1. MgCaSe₂ in R3m: DFT-PBEsol (remark: without LO-TO splitting) highest zone-center phonon 284 cm⁻¹
2. Y₆PO₁₂ in R3̄: DFT-r2SCAN (remark: without LO-TO splitting) highest zone-center phonon 667 cm⁻¹
3. Sc3InS6 in R3: DFT-r2SCAN (remark: without LO-TO splitting) highest zone-center phonon 347 cm⁻¹
4. ordered ZnSe₀.₈Te₀.₂ in R3m: DFT-PBEsol (remark: without LO-TO splitting) highest zone-center phonon 238 cm⁻¹
5. BaAs₃ in C2/m, biaxially strained by +1.6% in the (001) plane: DFT-PBEsol (remark: without LO-TO splitting) highest zone-center phonon 238 cm⁻¹
6. K₂O in Pnma: DFT-PBEsol (remark: without LO-TO splitting) highest zone-center phonon 318 cm⁻¹
7. PtAl4 in R-3m: DFT-HSE06 (remark: without LO-TO splitting) highest zone-center phonon 381 cm⁻¹
8. ZrSnO₄ in I4̄m2, ε_biax = +2.4% in the (001) plane, all other strains zero: DFT-PBEsol (remark: without LO-TO splitting) highest zone-center phonon 620 cm⁻¹
9. ordered In₀.₅Ga₀.₂₅Al₀.₂₅P in Pm, uniaxial strain ∥ [010]: -2%: DFT-HSE06 (remark: without LO-TO splitting) highest zone-center phonon 426 cm⁻¹
10. Ti₃Se in Cmcm: DFT-r2SCAN (remark: without LO-TO splitting) highest zone-center phonon 300 cm⁻¹
11. CsBiSTe in R3m: GAM (remark: without LO-TO splitting) highest zone-center phonon 184 cm⁻¹
12. In₇P₆Sb in R3m, sheared by +3% between the [11̄00] and [112̄0] axes: DFT-r2SCAN (remark: without LO-TO splitting) highest zone-center phonon 329 cm⁻¹
13. SbScSe2Te in Cm: r2SCAN+D3(BJ) (remark: without LO-TO splitting) highest zone-center phonon 260 cm⁻¹
14. Sr₂IrRuFe₂Sn₄ in C222: PET-OMat-S (machine-learned potential) (remark: without LO-TO splitting) highest zone-center phonon 226 cm⁻¹
15. TaNb₂Au₆ in R3̄m, 8 GPa: DFT-HSE06 (remark: without LO-TO splitting) highest zone-center phonon 202 cm⁻¹
16. RuIr₅ in Cmmm, biaxially strained by +2% in the (001) plane: DFT-r2SCAN (remark: without LO-TO splitting) highest zone-center phonon 203 cm⁻¹